When Al₅Pd₄Y₂ (space group Fmmm) is calculated with r²SCAN, the Bader partial charge averaged over Y sites is 1.74 e, the Bader partial charge averaged over Pd sites is -2.31 e and the Bader partial charge averaged over Al sites is 1.15 e.
We ran r2SCAN+rVV10 on In₂MnSeS₃ (space group P1) and found that its shortest Mn–S distance is 2.41 angstrom, its shortest In–S distance is 2.47 angstrom and its shortest Mn–Se distance is 2.54 angstrom.
We ran HSE on C₈H₁₂MnN₂O₄S (space group Pmc2₁) and found that its calculated minimum direct band gap is 4.65 eV.
When CrBa₂F₆ (space group P2₁/c) is calculated with r2SCAN+U, the number of 5p electrons per barium atom in filled states is 5.9, the Ba 5p-band center vs. VBM (occupied states) is -12.69 eV, the number of 3d electrons per chromium atom in filled states is 4.3, the Cr 3d-band center vs. VBM (occupied states) is -1.75 eV, the number of 2p electrons per fluorine atom in filled states is 5.7 and the F 2p-band center vs. VBM (occupied states) is -5.40 eV.
We ran r²SCAN on Zn₂Au₅Cu₂ (space group C2/m) and found that its bare Drude plasma energy is 6.97 eV, its minimum principal-axis bare plasma energy ħω_p,min is 6.31 eV, its plasmonic quality factor −ε_1/ε_2 at 633 nm is 2.0, its solar absorptance α_s (opaque) is 21 %, its visible light transmission (VLT) through a 10 nm film is 37 % and its bandwidth of hyperbolic dispersion is 0.00 eV.
When V₉NiO₁₅ (space group P1̄) is calculated with HSE, the calculated spin-resolved band gap (one channel) is 4.19 eV.
We ran r²SCAN on V₂TlSbO₈ (space group Pnma) and found that its number of 6s electrons per thallium atom in filled states is 1.9, its Tl 6s-band center vs. VBM (occupied states) is -1.58 eV, its number of 6p electrons per thallium atom in filled states is 0.4, its Tl 6p-band center vs. VBM (occupied states) is -2.34 eV, its number of 3d electrons per vanadium atom in filled states is 2.9 and its V 3d-band center vs. VBM (occupied states) is -2.90 eV.
When Co₃La₂ (space group Cmce) is calculated with r²SCAN, the bare Drude plasma energy is 2.22 eV, the minimum principal-axis bare plasma energy ħω_p,min is 1.29 eV, the lowest bulk plasmon energy is 9.96 eV, the solar absorptance α_s (opaque) is 42 %, the visible light transmission (VLT) through a 10 nm film is 17 % and the bandwidth of hyperbolic dispersion is 0.00 eV.
We ran r²SCAN on Cu₂IrBa (space group R3m) and found that its number of 5p electrons per barium atom in filled states is 6.0, its normalized first moment of the occupied Ba 5p projected density of states about E_F is -13.83 eV, its number of 5d electrons per iridium atom in filled states is 8.5, its normalized first moment of the occupied Ir 5d projected density of states about E_F is -2.28 eV, its number of 3d electrons per copper atom in filled states is 9.7 and its normalized first moment of the occupied Cu 3d projected density of states about E_F is -3.01 eV.
We ran r2SCAN+rVV10 on Tl2NpPuSe4 (space group P2/m) and found that its magnetization M is 0.00 μ_B/atom.
We ran r²SCAN on Rh₆RuNi (space group P4/mmm) and found that its worst-axis resistivity scaling figure of merit ρ_0 × λ is 8.22 ×10⁻¹⁶ Ω m².
When SnSc₃ (space group P6₃/mmc) is calculated with r²SCAN, the single-crystal elastic constant C11 is 126 GPa, the single-crystal elastic constant C12 is 58.4 GPa, the single-crystal elastic constant C13 is 34.7 GPa, the single-crystal elastic constant C33 is 142 GPa and the single-crystal elastic constant C44 is 45.4 GPa.
We ran r²SCAN on ScMn6Sn2Ge4 (space group P6/mmm) and found that its magnetization M is 0.00 μ_B/atom.
We ran r²SCAN on Mn5Co6Ru (space group Cmmm) and found that its main component V_zz of the EFG tensor at Ru is 0.88 ×10²¹ V/m², its asymmetry parameter η of the Ru EFG tensor is 0.93, its magnitude of the Ru quadrupole coupling constant is 9.84 MHz and its highest nuclear quadrupole resonance frequency of ruthenium is 2.63 MHz.
When ordered Hf₀.₅Ti₀.₅Cu₂ (space group Cmmm) is calculated with r²SCAN, the largest spin magnetic moment in an atom-centered sphere is 0.68 μ_B.
We ran r²SCAN on ZnMgGeO₄ (space group Imma) and found that its band gap pressure coefficient is 31.9 meV/GPa, its calculated volumetric deformation potential of the energy gap is -5.93 eV, its calculated V(∂E_g^dir/∂V) is -5.93 eV and its bulk modulus B is 186 GPa.
We ran r2SCAN+rVV10 on USc₂Tl₃Se₆ (space group C2/m) and found that its electron DOS effective mass is 2.2 mₑ, its effective density of states in the conduction band at 300 K is 8.4e+19 per cm³, its gap to the next-higher conduction band in the same spin channel is 0.01 eV, its effective mass (holes) is 13 mₑ, its m_dh* is 12 mₑ and its hole effective density of states (Nv) at 300 K is 1.1e+21 per cm³.
We ran r²SCAN on Pd6BeSb2 (space group P-62m) and found that its 450 nm reflectance is 54 %, its 550 nm reflectance is 53 %, its 633 nm reflectance is 50 % and its 650 nm reflectance is 51 %.
We ran r²SCAN on BaAsF5 (space group P-1) and found that its conduction-band effective mass is 4.40 mₑ.
When Ru₅MgSc₄ (space group P4/mmm) is calculated with r²SCAN, the shortest Mg–Ru distance is 2.73 angstrom and the shortest Sc–Ru distance is 2.74 angstrom.
When PdSr₂As₂ (space group C2/m) is calculated with r2SCAN+rVV10 (remark: metallic, and in good metals electrons carry most of the heat), the Pugh ratio (K/G) is 1.93, the longitudinal wave speed c_L is 4.19 km s⁻¹, the v_t is 2.32 km s⁻¹, the Debye sound velocity v_D is 2.59 km s⁻¹, the characteristic Debye temperature Θ is 262 K and the minimal lattice thermal conductivity (k_min) is 0.57 W/m·K.
We ran r²SCAN on Ag₃LiF₄ (space group Pmn2₁) and found that its shortest Li–F distance is 1.83 angstrom and its shortest Ag–F distance is 2.27 angstrom.
We ran r2SCAN+rVV10 on ZrTlLiCl₆ (space group P3̄1c) and found that its average volume per atom is 27.9 Å³/atom.
We ran r²SCAN on ZnFe₂ (space group P3̄m1) and found that its magnetization M is 1.59 μ_B/atom.